First-principles data

Si2N2O (Cmc21), P on Si's site next to interstitial H, charge 0, atom: N with 1 P at 1.69 Å and 2 Si at 1.73 to 1.76 Å, 1.7 Å from the defect by PBEsol ΔSCF on r²SCAN geometries (remark: such values missed their lab check) -> N 1s binding energy shift with respect to the pristine bulk 0.25 eV
wurtzite AlN (P63mc), Ru on Al's site, charge +1, atom: N with 3 Al at 1.91 to 1.92 Å and 1 Ru at 1.95 Å, 1.9 Å from the defect by r²SCAN ΔSCF (remark: such values missed their lab check) -> N 1s binding energy shift with respect to the pristine bulk 0.99 eV, N 1s BE shift due to initial-state effects, relative to the perfect lattice 1.55 eV, screening contribution to the N 1s binding-energy shift with respect to the pristine crystal -0.56 eV
Ru(0001) surface with a monolayer of hydrogen adsorbed at fcc hollow sites, N atom (in NH; bonded to H, and to 3 Ru of the surface) of reacted atomic N (turned into NH (with H from the slab, on Ru)), coverage 0.99 per nm² by PBEsol ΔSCF on r²SCAN+rVV10 geometries (remark: not checked against measurements; other products may be lower) -> N 1s CLS relative to N coordinated to 3 H in an isolated NH$_{3}$ molecule, with the pre-adsorption surface work function added -2.75 eV
hydroxylated (001) face of anatase-phase TiO$_{2}$ bearing 4.7 terminal OH groups per square nanometer, N atom (in C4H13N2OTi; bonded to 2 C and Ti; one of 2 alike) of the adsorbed product of the step O-Ti(NMe2)3* + H2O → O-Ti(NMe2)2(OH)* + HNMe2 (earlier: Ti(NMe2)4 binds at O-H and loses NMe2 as HNMe2), coverage 0.78 per nm² by HSE06 ΔSCF on r²SCAN+rVV10 geometries (remark: not checked against measurements; the real surface's full reconstruction is left out; the product may have lower forms) -> N 1s BE shift (ref. N bonded to 2 C and Ti in TDMAT gas) 0.02 eV
beta-Si3N4 (P63/m), Al on Si's site next to interstitial H, charge 0, atom: N with 1 H at 1.06 Å, 2 Si at 1.78 Å and 1 Al at 1.92 Å, 1.1 Å from the defect by PBEsol ΔSCF on r²SCAN geometries (remark: such values missed their lab check) -> N 1s binding energy shift with respect to the corresponding site in the pristine bulk 1.07 eV, N 1s binding energy minus its site-averaged value in the defect-free lattice 0.78 eV
amorphous SiO2 with 4.1 OH per nm², N atom (in C6H16NSi; bonded to 2 C and Si; accepting an H bond from O) of the adsorbed product of the step O-H* + SiMe3(NEt2) → O-SiMe2(NEt2)* + CH4, coverage 0.69 per nm² by r²SCAN ΔSCF on r²SCAN+rVV10 geometries (remark: not checked against measurements; one small patch, and a learned potential made the glass; the surface is metastable, as it has a lower form; the product may have lower forms) -> core-level N 1s binding-energy shift (relative to N bonded to 2 C and Si in gaseous SiMe3(NEt2)) 0.70 eV, initial-state part of the N 1s shift (relative to N bonded to 2 C and Si in gaseous SiMe3(NEt2)) 1.46 eV, final-state (screening) part of the N 1s shift (relative to N bonded to 2 C and Si in gaseous SiMe3(NEt2)) -0.76 eV
GaN, B incorporated on the Ga sublattice, charge 0, atom: N with 1 B at 1.66 Å and 3 Ga at 2.00 Å, 1.7 Å from the defect by HSE06 ΔSCF on r²SCAN geometries (remark: such values missed their lab check) -> N 1s binding energy shift with respect to the pristine bulk 0.20 eV
clean Rh(111), N atom (bonded to 2 C and Zr, and to Rh of the surface; one of 3 alike) of intact adsorbed ZrCp(NMe2)3, coverage 1.01 per nm² by RPBE ΔSCF on r²SCAN+rVV10 geometries (remark: not checked against measurements) -> ΔBE(N 1s) vs. N bonded to 2 C and Zr in CpZr(NMe2)3(g), after adding the work function Φ of the adsorbate-free surface 0.83 eV
baddeleyite-type HfO$_{2}$, pair made of N in an interstitial position and N in an interstitial position, charge -2, on the O site with 3 Hf at 2.04 to 2.14 Å, atom: N with 1 N at 1.24 Å and 3 Hf at 2.19 to 2.60 Å, part of the defect by PBEsol ΔSCF on r²SCAN geometries (remark: such values missed their lab check) -> N 1s core-level shift with respect to N_O in the -1 charge state 2.82 eV
a-Al$_{2}$O$_{3}$ with OH coverage of 7.2 nm⁻², N atom (bonded to 2 H and C, and to Al of the surface) of intact adsorbed aniline, coverage 0.90 per nm² by r²SCAN ΔSCF on r²SCAN+rVV10 geometries (remark: not checked against measurements; one small patch, and a learned potential made the glass; the surface is metastable, as it has a lower form) -> shift in nitrogen 1s binding energy from that of nitrogen bonded to 2 H and C in gaseous aniline 0.88 eV, initial-state part of the N 1s shift (relative to N bonded to 2 H and C in gaseous aniline) 1.77 eV, final-state (screening) part of the N 1s shift (relative to N bonded to 2 H and C in gaseous aniline) -0.89 eV
Si3N4 on the polar faces of GaN, N atom (bonded to 2 Si at 1.69 Å with an angle of 131°; 4.8 Å from the defect's centre; 1.6 Å into the amorphous Si3N4 from the interface at the N face (000-1) of GaN) at an N vacancy (charge -1; 5.5 Å into the amorphous Si3N4 from the interface at the Ga face (0001) of GaN) in a stack by PBEsol ΔSCF on HSE06 geometries (remark: atoms' shifts narrowly missed their lab check; one small model of the interface; includes a wider rearrangement of the stack; atoms move off their sites; a bond of the stack has broken; includes this model's interface dipole) -> N 1s CLS vs. the mean BE in the defect-free GaN interior -1.21 eV, initial-state contribution to the N 1s core-level shift relative to the mean line position inside defect-free GaN -1.68 eV, final-state contribution to the N 1s binding-energy shift relative to the mean line inside defect-free GaN 0.47 eV
clean Ge(100)-p(2×2) surface with asymmetric dimers, N atom (in C2H6N; bonded to 2 C, and to Ge of the surface) of the adsorbed product of the step Hf(NMe2)4 → Hf(NMe2)3* + NMe2*, coverage 0.78 per nm² by HSE06 ΔSCF on r²SCAN+rVV10 geometries (remark: not checked against measurements; the product may have lower forms) -> N 1s binding energy minus that of N bonded to 2 C and one Hf in Hf(NMe2)4 gas -0.47 eV
bare Si(100), with buckled dimers (p(2×2)), N atom (in C2H6N; bonded to 2 C, and to Si of the surface) of reacted Sn(NMe2)4 (split into C6H18N3Sn (on Si) and C2H6N (on Si)), coverage 0.85 per nm² by HSE06 ΔSCF on r²SCAN+rVV10 geometries (remark: not checked against measurements; other products may be lower) -> N 1s binding energy shift with respect to N bound to 2 C and one Sn in gas-phase TDMASn 0.06 eV
CoSi$_{2}$(111) (bare, Si-Co-Si termination), N atom (bonded to H and 2 C, and to Si of the surface) of intact adsorbed HNMe2, coverage 0.91 per nm² by RPBE ΔSCF on r²SCAN+rVV10 geometries (remark: not checked against measurements) -> core-level N 1s binding-energy shift (relative to N bonded to H and 2 C in gaseous HNMe2, after adding the adsorbate-free surface's work function) 0.98 eV
clean Ir(111), N atom (in C6H18HfN3; bonded to 2 C and Hf, and to Ir of the surface; one of 2 alike) of the adsorbed product of the step Hf(NMe2)4 → Hf(NMe2)3* + NMe2*, coverage 0.98 per nm² by PBEsol ΔSCF on r²SCAN+rVV10 geometries (remark: not checked against measurements; the product may have lower forms) -> N 1s CLS (reference: N bonded to 2 C and Hf in gaseous Hf(NMe2)4, adsorbate-free surface WF added) 1.28 eV
clean Mo(110), N atom (in C5H15N2Si; bonded to 2 C and Si) of reacted SiMe2(NMe2)2 (split into C5H15N2Si (on Mo) and CH3 (on Mo)), coverage 0.89 per nm² by RPBE ΔSCF on r²SCAN+rVV10 geometries (remark: not checked against measurements; other products may be lower; the hole is probably overscreened in this small cell) -> work-function-corrected N 1s BE shift (adsorbate-free surface Φ added) relative to N bonded to 2 C and Si in gas-phase Me2Si(NMe2)2 -0.67 eV
clean RuAl(110) surface, N atom (bonded to O and Co, and to 2 Ru and Al of the surface) of intact adsorbed Co(CO)3(NO), coverage 1.00 per nm² by RPBE ΔSCF on r²SCAN+rVV10 geometries (remark: not checked against measurements; at best metastable, as a reacted form is lower) -> N 1s core-electron binding energy shift (ΔCEBE) from the N with bonded neighbours O and Co in Co(CO)$_{3}$(NO) vapour, once the pre-adsorption work function is added to the surface value -4.12 eV
ZrHfO$_{4}$ (Pc), pair made of N incorporated on the O sublattice and a missing O atom, polar orthorhombic phase, Hf and Zr in alternate (001) planes, charge +3, on the O site with 2 Hf at 2.04 to 2.14 Å and 1 Zr at 2.17 Å and the O site with 2 Zr at 2.03 to 2.16 Å and 1 Hf at 2.13 Å, atom: N with 1 O at 1.51 Å, 2 Hf at 2.17 to 2.34 Å and 1 Zr at 2.19 Å, part of the defect by HSE06 ΔSCF on r²SCAN geometries (remark: such values missed their lab check) -> N 1s core-level shift with respect to N_O in the -1 charge state 3.54 eV
BN (F-43m), Si on B's site, charge -1, atom: N with 3 B at 1.51 to 1.57 Å and 1 Si at 1.69 Å, 1.7 Å from the defect by HSE06 ΔSCF on r²SCAN geometries (remark: such values missed their lab check) -> N 1s binding energy shift with respect to the pristine bulk -0.79 eV
(010)-oriented monoclinic HfO$_{2}$ between two (001)-oriented TiN electrodes with O added at an areal density of 3.7 nm⁻², N atom (bonded to 5 Ti at 2.08 to 2.17 Å and 1 Al at 2.28 Å; bonded to the added Al; 2.1 Å into the electrode from the electrode's outer plane) at Al on Ti's site (in the electrode's outer plane) in a stack by r²SCAN ΔSCF (remark: atoms' shifts narrowly missed their lab check; one small model of the interface) -> ΔBE (N 1s, same atom, with defect minus without) -0.31 eV
amorphous InGaZnO4 with 6.9 OH per nm², N atom (bonded to 2 C and Ta; one of 2 alike) of intact adsorbed Ta(NMe2)5, coverage 0.86 per nm² by HSE06 ΔSCF on r²SCAN+rVV10 geometries (remark: not checked against measurements; one small patch, and a learned potential made the glass; the surface is metastable, as it has a lower form; at best metastable, as a reacted form is lower) -> core-level N 1s binding-energy shift (relative to N bonded to 2 C and Ta in gaseous Ta(NMe2)5, 1.44, 1.45 and 2.03 Å from its heavy neighbours) -0.61 eV
HfSiO$_{4}$ (I4$_{1}$/amd), pair made of N incorporated on the O sublattice and N incorporated on the O sublattice, charge 0, atom: N with 1 N at 1.53 Å, 1 Si at 1.73 Å and 2 Hf at 2.23 to 2.24 Å, part of the defect by HSE06 ΔSCF on r²SCAN geometries (remark: such values missed their lab check) -> N 1s core-level shift with respect to N_O in the -1 charge state 2.93 eV
SiO$_{2}$ on the polar planes of GaN, N atom (bonded to 1 Si at 1.84 Å and 3 Ga at 1.97 to 2.06 Å; 2.4 Å from the defect's centre; 0.3 Å into the GaN from the interface at the N face (000-1) of GaN) at interstitial H (charge -1; 2.0 Å into the GaN from the interface at the N face (000-1) of GaN) in a stack by PBEsol ΔSCF on HSE06 geometries (remark: atoms' shifts narrowly missed their lab check; one small model of the interface) -> ΔBE (N 1s, same atom, with defect minus without) -0.97 eV, N 1s core-level shift in the initial-state approximation, with respect to the same atom in the absence of the defect -0.96 eV, screening part of the defect-induced N 1s core-level shift (same atom, with vs. without the defect) -0.01 eV
Si3N4 on the polar faces of Al0.25Ga0.75N, N atom (bonded to 3 Si at 1.74 to 1.78 Å; 2.4 Å from the defect's centre; 5.7 Å into the amorphous Si3N4 from the interface at the metal face (0001) of Al0.25Ga0.75N) at interstitial H (charge -1; 4.9 Å into the amorphous Si3N4 from the interface at the metal face (0001) of Al0.25Ga0.75N) in a stack by PBEsol ΔSCF on HSE06 geometries (remark: atoms' shifts narrowly missed their lab check; one small model of the interface) -> ΔBE (N 1s, same atom, with defect minus without) -0.98 eV, N 1s core-level shift in the initial-state approximation, with respect to the same atom in the absence of the defect -0.99 eV, screening part of the defect-induced N 1s core-level shift (same atom, with vs. without the defect) 0.01 eV
Si$_{3}$N$_{4}$ film on the Si(001) substrate, N atom (bonded to 3 Si at 1.74 to 1.76 Å; 5.9 Å from the defect's centre; 0.8 Å into the amorphous Si3N4 from the interface) at a Si vacancy with added 2 H (charge 0; 4.3 Å into the Si from the interface) in a stack by PBEsol ΔSCF on HSE06 geometries (remark: atoms' shifts narrowly missed their lab check; one small model of the interface) -> ΔBE (N 1s, same atom, with defect minus without) -0.02 eV, N 1s core-level shift in the initial-state approximation, with respect to the same atom in the absence of the defect -0.01 eV, screening part of the defect-induced N 1s core-level shift (same atom, with vs. without the defect) -0.01 eV
TaN(100) (cubic, clean, distorted), N atom (bonded to 2 H, and to 2 Ta of the surface) of intact adsorbed NH2, coverage 0.65 per nm² by PBEsol ΔSCF on r²SCAN+rVV10 geometries (remark: not checked against measurements; the thin slab distorts; the surface is metastable, as it has a lower form; the slab is probably too thin, so it may be 0.4 eV off) -> N 1s CLS relative to N coordinated to 3 H in an isolated NH$_{3}$ molecule, with the pre-adsorption surface work function added -3.40 eV
(111) face of TiN with a full O adlayer, one-third H-capped, occupying the positions of the missing next N layer, N atom (in C6H18HfN3; bonded to 2 C and Hf; one of 3 alike) of the adsorbed product of the step O-H* + Hf(NMe2)4 → O-Hf(NMe2)3* + HNMe2, coverage 1.08 per nm² by RPBE ΔSCF on r²SCAN+rVV10 geometries (remark: not checked against measurements; an idealized termination; the product may have lower forms; the hole is probably overscreened in this small cell) -> N 1s CLS (reference: N bonded to 2 C and Hf in gaseous Hf(NMe2)4, adsorbate-free surface WF added) -0.80 eV